| formula | symmetry | case | method | remark | work function [eV] |
|---|---|---|---|---|---|
| HfZrV2Se8 | C2/m | sheet, 1 layer | LDA | - | 5.6 |
| LaAuGaAl2 | - | (100)-oriented film, ~9 Å slab cut parallel to {100} of the tetragonal parent structure, with Sn occupying the outermost Al sites | r²SCAN | - | 4.1 |
| trigonal discandium carbide(10-10) | P-3m1, trigonal | d_slab = 14.2 Å | LDA | - | 2.1 |
| Te2As2Se | - | Bi_Te in a sheet, 1 out of 24 | r2SCAN+D3(BJ) | doubtful | 5.1 |